DFT results

We ran r²SCAN on HgBe2Te3 (Cc) and found that its lattice thermal conductivity in its best direction at 300 K by the Boltzmann equation in r2SCAN is 3.09 W/(m K).

When Sc3MoN4 (P2/c, No. 13) is calculated with Boltzmann equation in the hybrid HSE06 (remark: without scattering by spins), the ratio of the best direction's lattice thermal conductivity to the worst's at 300 K by the Boltzmann equation in HSE06 is 1.37, the lattice thermal conductivity in its worst direction at 300 K by the Boltzmann equation in HSE06 is 10.10 W/(m K), the mean lattice thermal conductivity at 300 K by the Boltzmann equation in HSE06 is 12.01 W/(m K) and the mean lattice thermal conductivity in HSE06 at 300 K in grains of 50 nm is 6.3 W/(m K).

We ran r²SCAN, from the elastic constants on CuGa2AsS2 (I-4m2, No. 119) and found that its longitudinal sound speed of a polycrystal is 5.32 km/s, its shear sound speed of a polycrystal is 2.94 km/s and its Debye temperature from the elastic constants is 355 K.

We ran r²SCAN on the (211) surface of Mg2Pt (I4/mcm) and found that its work function is 3.9 eV.